1. MnCoZn2 (space group P4/mmm): RPA@PBEsol (remark: doubtful: it includes the strain energy of another functional's geometry) ΔH_f -0.05 eV per atom
2. AsS (space group C2/c): r²SCAN (remark: doubtful: it includes the strain energy of another functional's geometry) ΔH_f -0.18 eV per atom; vs measured: formation enthalpy -31 kJ/mol (β, 298.15 K)
3. HfSnS3Se (space group Cm): r2SCAN+D3(BJ) ΔH_f -1.11 eV per atom
4. Bi2GaSbTe6 (space group Cm): r2SCAN+rVV10 ΔH_f -0.20 eV per atom
5. NiPtCuAl3 (space group Pmm2): LAK (remark: doubtful: it includes the strain energy of another functional's geometry) ΔH_f -0.26 eV per atom
6. Ge2H8NO2P (space group P21/c): r2SCAN+D3(BJ) ΔH_f -0.45 eV per atom
7. Hf4Fe3Ir (space group P4/mmm): MACE-MPA-0 (machine-learned potential) ΔH_f -0.48 eV per atom
8. YNi3Si2 (space group P6/mmm): LDA ΔH_f -0.79 eV per atom
9. LuAlC (space group Cmcm): rMS-RPBEl (remark: doubtful: it includes the strain energy of another functional's geometry) ΔH_f -0.48 eV per atom
10. SrPdCuAsSb (space group P4/nmm): r²SCAN ΔH_f -0.70 eV per atom
11. Y2Pt3PdGa2 (space group P3m1): HSE (remark: doubtful: it includes the strain energy of another functional's geometry) ΔH_f -1.19 eV per atom
12. In2Al2P3Sb (space group Cm): GAM ΔH_f 0.09 eV per atom
13. AgTiTe2 (space group Cm): GGA-PBEsol ΔH_f -0.40 eV per atom
14. Na2SnBrI3 (space group I4mm): OFR2 (remark: doubtful: it includes the strain energy of another functional's geometry) ΔH_f -1.03 eV per atom
15. Co3GeO4 (space group I-42m): GGA-PBEsol ΔH_f -0.72 eV per atom
16. C4H6N4O3Se2 (space group P-1): r2SCAN+D4 ΔH_f -0.14 eV per atom
17. LiGaSTe (space group Cc): LAK (remark: doubtful: it includes the strain energy of another functional's geometry) ΔH_f -0.98 eV per atom
18. Co4NiCu (space group P3m1): SCAN ΔH_f 0.03 eV per atom
19. Hf4Fe4Au2Rh2AlIn3 (space group Fmm2): r²SCAN ΔH_f -0.34 eV per atom
20. SrCa3Pt2Pd (space group R-3m), R-3m-ordered, unlike-pair fraction 25%: GGA-PBEsol ΔH_f -0.69 eV per atom
21. Au2CdGeSe3Te (space group Cm): PET-MAD-S 1.6 (machine-learned potential) ΔH_f -0.21 eV per atom
22. Sn2GeN (space group P63/mmc): LDA (remark: doubtful: it includes the strain energy of another functional's geometry) ΔH_f 0.19 eV per atom
23. MgPb2S2Se (space group I4mm): r²SCAN ΔH_f -0.90 eV per atom
24. LaMo2Si2C (space group P4/mmm): vdW-DF2 ΔH_f -0.36 eV per atom
25. W5Rh (space group P4/mmm): MS2 (remark: doubtful: it includes the strain energy of another functional's geometry) ΔH_f 0.15 eV per atom
26. Gd6As2P3Te (space group C2/m): r²SCAN ΔH_f -1.77 eV per atom
27. In2Al5P7 (space group R3m): GGA-PBEsol ΔH_f -0.45 eV per atom
28. Pt3Se (space group Cmcm): GGA-PBEsol ΔH_f 0.10 eV per atom
29. SrNi3O4 (space group P4/mmm): r²SCAN ΔH_f -1.48 eV per atom
30. Ti4Te3SeH4I4 (space group R3m): rVV10 ΔH_f -0.69 eV per atom
31. BiY2FeO6 (space group R3): HSE (remark: not the ground state) ΔH_f -2.48 eV per atom
32. PtPd2Ge4 (space group R-3m): LDA (remark: doubtful: it includes the strain energy of another functional's geometry) ΔH_f -0.37 eV per atom